DFT results

rhombohedral BiGaSe [R-3m] / MVS / calculated E_gap: 0.00 eV